Calculated properties

Substitutional O on the P site neighboring P on the In site in zinc-blende InP (charge +3, atom: P with 1 O at 1.52 Å and 3 P at 2.25 Å, part of the defect) was studied in PBEsol ΔSCF on r2SCAN geometries (remark: such values missed their lab check, which had only other elements; one k-point can split like atoms by about 0.3 eV), where its binding-energy shift of the P 2p photoemission peak from its position in the defect-free material equals 3.76 eV.

Substitutional Ca on the Al site neighboring substitutional Sc on the Al site in 2H-AlN (charge +1, spin 1, about Cs symmetry, nucleus: Ca with 5 N at 2.18 to 2.75 Å, part of the defect, 2.22 Å from the atom with the most spin) was studied in DD-PBE0 on HSE06 geometries, where its CQ(⁴³Ca) equals -3.86 MHz and its local spin population from Voronoi analysis equals 0.100 electrons.

Within r2SCAN meta-GGA, the recoil ejection of SiH3 from the surface of H/Si(110) at 1 ML on top Si sites, with an excess of 6.4 H per nm² (center-of-mass impulse on SiH3 along the outward normal, with its Si atom 1.36 Å below the highest atom and 1 Si-Si bond to the substrate, cell area 1.25 nm², T = 0 K) is found to have a length of its Si-Si bond to the surface (before the kick) of 2.34 Å, a mean silicon-hydrogen bond length within the group before the kick of 1.49 Å and a Q_Bader(group) before recoil of 0.04 e.

Within HSE06 on r2SCAN geometries, a Ga atom (bonded to 4 O; 2.69 Å from the defect) at interstitial H (charge -1; as H on metal; nearest metals Zn at 1.7 Å, Ga at 1.8 Å, Ga at 2.7 Å, Zn at 2.8 Å and Zn at 3.0 Å) in a-GaZnO (Ga:Zn = 1:2) (remark: such values missed their lab check; a learned potential made the glass; usually not the lowest form at this charge; includes a lasting rearrangement of the glass) is found to have a nuclear quadrupole coupling constant C_Q of ⁷¹Ga of 17.6 MHz.

A surface O atom (bonded to 2 H and Hf; donating an H bond to O; 0.2 Å above the adsorbate-free surface's top heavy atom) beside intact adsorbed Cr(CO)6 on OH-terminated m-HfO2(-111) (terminal OH: 2.3 nm⁻², bridging OH: 2.3 nm⁻²) (adsorbed at an areal density of 0.76/nm²) was studied in r2SCAN on r2SCAN+rVV10 geometries (remark: a bond of the surface opens), where its ground-state Bader charge of O equals -1.31 e and its Bader charge of O with the core hole (hole charge included) equals -0.88 e.

Within PBEsol on rescaled r2SCAN geometries, interstitial N in Re (space group P63/mmc) (most stable site, N next to 6 Re, N taken from NH3 with release of H2) (remark: the same calculation in r2SCAN missed its lab check on heats of solution) is found to have a dissolution energy neglecting zero-point vibrations of 1.21 eV and an E_sol incl. r2SCAN ZPE of 0.81 eV.

Within r2SCAN meta-GGA, an O atom (bonded to 1 In and 3 Zn; 3.81 Å from the defect) at an O vacancy (charge +2; the missing O was bonded to 2 In and 2 Zn; nearest metals In at 2.4 Å, In at 2.4 Å, Zn at 2.5 Å, Zn at 2.5 Å and Zn at 2.8 Å) in a-InZnO (In:Zn = 1:2) (remark: not checked against measurements; a learned potential made the glass; includes a lasting rearrangement of the glass; without the cell's charged background, about 0.2 eV higher per unit of positive charge; with the core hole its sign may differ) is found to have an O 1s binding energy shift without final-state effects, relative to the O average in the defect-free film of -0.17 eV and an initial-state O 1s core-level binding energy shift relative to the same atom in the defect-free structure of 0.01 eV.

Within r2SCAN+rVV10 with HSE06 band edges + a hydrogenic model with r2SCAN's band mass, an Ag interstitial defect in galena (PbS) (under the most favourable growth conditions for the dopant, Δμ_Ag = 0 eV relative to the elemental phase) (remark: a lower state may be missing; not checked against measurements) is found to have an energy of formation for net charge 0 with the electron chemical potential at the VBM of 1.77 eV.

Within HSE06 on r2SCAN geometries, an In atom (bonded to 5 O; 3.17 Å from the defect) at an O vacancy holding one H (charge -1; as H on metal; the missing O was bonded to 3 In and 1 Ga; nearest metals Ga at 1.6 Å, In at 1.8 Å, In at 2.3 Å, In at 2.7 Å and In at 3.4 Å) in a-InGaZnO (In:Ga:Zn = 3:1:1) (remark: such values missed their lab check, which had only other elements; a learned potential made the glass; metals trap two of the electrons, and in HSE06 such forms are almost never as stable as charge +1) is found to have a ¹¹⁵In nuclear quadrupole coupling constant (C_Q) of 212 MHz.

atomic H adsorbed on Ru(10-15) precovered with 2.4 PhEt per nm² (1.69 nm² cell, PhEt: ethylbenzene) was studied in RPBE//rev-vdW-DF2 (remark: the same calculation in rev-vdW-DF2 missed its lab check on clean surfaces), where its formation energy referenced to gas-phase H2 equals -0.69 eV.

Within LAK on r2SCAN geometries, an O atom (bonded to 2 In and 1 Ga; 2.95 Å from the defect) at an O vacancy holding one H (charge -1; as H on metal; the missing O was bonded to 2 In, 1 Ga and 1 Zn; nearest metals In at 1.8 Å, In at 2.2 Å, Ga at 2.4 Å, Zn at 2.8 Å and Zn at 3.4 Å) in a-InGaZnO (In:Ga:Zn = 2:1:3) (remark: such values missed their lab check; a learned potential made the glass; it may ionize in a larger cell; metals trap two of the electrons, and in HSE06 such forms are almost never as stable as charge +1; includes a lasting rearrangement of the glass; the sign means little, as η is near 1) is found to have a ¹⁷O NMR quadrupolar coupling parameter C_Q of 4.45 MHz.

Within collision-limit rate theory on ωB97M-V//ωB97X-D3(BJ), the gas-phase ligand-exchange reaction Ga(C2H5)2(CH3) + Al(CH3)3 → Ga(C2H5)(CH3)2 + Al(C2H5)(CH3)2 (remark: not checked against measurements; no saddle was found, and the real rate may be far lower) is found to have a log10 of an upper limit on the rate constant (cm³ molecule⁻¹ s⁻¹) at 100 °C in the high-pressure limit of -9.6, a log10 of an upper limit on the rate constant (cm³ molecule⁻¹ s⁻¹) at 200 °C in the high-pressure limit of -9.5, a log10 of an upper limit on the rate constant (cm³ molecule⁻¹ s⁻¹) at 300 °C in the high-pressure limit of -9.5 and a log10 of an upper limit on the rate constant (cm³ molecule⁻¹ s⁻¹) at 400 °C in the high-pressure limit of -9.4.

Within r2SCAN meta-GGA, an extra Ru atom in amorphous Y2O3 (mean over cells' lowest sites) (remark: not checked against measurements; a learned potential made the glass) is found to have a trap level Et − Ev (4+/3+) of 0.84 eV, a trap level Et − Ev (3+/2+) of 1.50 eV and a trap level Et − Ev (2+/0) of 2.57 eV.

gaseous Ir(OAc)3 (name: tris(acetato)iridium) was studied in binary-encounter-Bethe (BEB) theory on G0W0 levels//ωB97X-D3(BJ) (remark: not checked against measurements), where its rate coefficient for ionization by electron impact (Maxwell–Boltzmann distribution, k_BT_e = 2 eV) equals 8.2e-16 m³/s, its rate coefficient for ionization by electron impact (Maxwell–Boltzmann distribution, k_BT_e = 3 eV) equals 6e-15 m³/s, its rate coefficient for ionization by electron impact (Maxwell–Boltzmann distribution, k_BT_e = 5 eV) equals 3.8e-14 m³/s and its rate coefficient for ionization by electron impact (Maxwell–Boltzmann distribution, k_BT_e = 10 eV) equals 2e-13 m³/s.

An O interstitial defect neighboring an Al vacancy defect in Al3V (space group I4/mmm) (vacant Al 2b site, D0_22 (TiAl3-type) lattice) was studied in r2SCAN meta-GGA (remark: it's magnetic in only some functionals), where its relaxation volume in a 256-site supercell equals 6.5 Å3, its separation between the defect atom and its nearest Al neighbour equals 1.80 Å, its separation between the O defect and the vacancy center equals 2.05 Å and its local magnetic moment of the O defect atom, positive when parallel to the cell's total moment equals 0.12 Bohr magnetons.

Ga on Zr's site next to Si on Zr's site in monoclinic ZrO2 (space group P21/c) (charge 0, spin 1/2, about C1 symmetry, nucleus: Zr with 7 O at 2.04 to 2.36 Å, 2.16 Å from the atom with the most spin) was studied in HSE06 hybrid DFT (remark: a lower, rearranged state exists; the isotropic part is numerically unsure by about 3 MHz; the isotropic part lacks core polarization), where its ⁹¹Zr Fermi contact term A_iso equals 8.22 MHz.

the surface reaction CH3C(CH2)O_ads → CH3C(CH)O_ads + H_ads on single-crystal Pt(111) was studied in RPBE//rev-vdW-DF2, where its forward activation barrier from the adsorbed reactant equals 0.71 eV.

A Ga atom (with a share of the trapped electrons; neighbours O at 1.86, 1.90 and 1.93 Å; nearest metal Ga at 2.39 Å; 2.55 Å from the defect) at interstitial H (charge -1; as a hydroxyl; nearest metals Ga at 2.3 Å, Ga at 2.5 Å, Ga at 2.6 Å, Zn at 2.6 Å and In at 2.6 Å) in a-InGaZnO (In:Ga:Zn = 2:1:2) was studied in LAK ΔSCF on r2SCAN geometries (remark: not checked against measurements; a learned potential made the glass; metals trap two of the electrons, and in HSE06 such forms are almost never as stable as charge +1; includes a lasting rearrangement of the glass; without the cell's charged background, about 0.2 eV higher per unit of positive charge), where its Ga 2p XPS binding energy shift vs. the mean over Ga atoms in the defect-free film equals -0.18 eV.

Within RPBE//r2SCAN+rVV10, the reaction N-H* + N-Mg(C5H5)* → (N)2Mg* + CpH (later ligand exchange; following N-H* + MgCp2 → N-Mg(C5H5)* + CpH; the grafted Mg is bonded to one N and two NH2 of the surface) on β-Si3N4(0001) with 6.0 NH2 and 6.0 NH per nm² (1.50 nm² cell) (remark: r2SCAN+rVV10 missed its lab check on barriers) is found to have a reaction barrier of 1.27 eV, an activation barrier for the reverse reaction, starting from the adsorbed products of 0.42 eV and an overall barrier for reaction and desorption, taken as the largest uphill energy difference from any earlier to any later state of 1.27 eV.

Within binary-encounter-Bethe (BEB) theory on G0W0 levels//ωB97X-D3(BJ), gaseous MgCp(NHMe) (name: (cyclopentadienyl)(methylamido)magnesium) (remark: not checked against measurements) is found to have a total ionization cross section at an incident electron energy of 50 eV of 20.0 Å², a total ionization cross section at an incident electron energy of 70 eV of 20.8 Å², a total ionization cross section at an incident electron energy of 100 eV of 19.9 Å², a total ionization cross section at an incident electron energy of 200 eV of 15.5 Å², a total ionization cross section at an incident electron energy of 500 eV of 8.96 Å² and a total ionization cross section at an incident electron energy of 1000 eV of 5.39 Å².

the short-circuited TiN(111)/Pca2_1-HfO2(001)/TiN(111) heterostructure with each electrode terminated by its Ti plane (8 cation planes thick, rock-salt TiN strained to fit the film, abrupt single-domain model, polarization counted from cubic fluorite, with 1/2 O removed and 1/2 F added for each outermost cation at its top interface, at the bottom electrode) was studied in LDA on r2SCAN+rVV10 geometries (remark: the same calculation in r2SCAN+rVV10 missed its lab check; includes any change in the interface's bonding), where its n-type Schottky barrier for P away from the electrode relative to P toward it equals -0.20 eV.

Within HSE06 (relaxed in HSE06), substitutional Cl on the O site in amorphous Ga-Zn-O (Ga:Zn = 1:1) (remark: a learned potential made the glass; not checked against measurements) is found to have a standard deviation over sites of the reaction energy for filling the O vacancy from ½Cl2 (charge 0 when empty, +1 when filled, Fermi level at the CBM) of 0.46 eV and a standard deviation over sites of the reaction energy for filling the O vacancy from ½Cl2 (charge +2 when empty, +1 when filled, Fermi level at the CBM) of 0.50 eV.

NiAl(100), Al-terminated: cyclo[C(CHCH)CCCHCH]* → CHCHCCHCHCC* was studied in rev-vdW-DF2 (remark: this method missed its lab check), where its forward activation barrier from the adsorbed reactant equals 1.84 eV.

Within PBEsol on HSE06 geometries, Be on a lattice site neighboring N on a lattice site in C (space group Fd-3m) (charge 0, spin 1/2, about Cs symmetry, nucleus: N with 3 C at 1.50 to 1.51 Å and 1 Be at 1.62 Å, part of the defect, 2.75 Å from the atom with the most spin) is found to have a ¹⁴N isotropic hyperfine coupling constant of -1.35 MHz, a ¹⁴N dipolar HFCC A_dip (A∥ = A_iso + 2A_dip) of 0.34 MHz, a ¹⁴N nuclear quadrupole coupling constant of -4.90 MHz and a local spin population from Voronoi analysis of 0.004 electrons.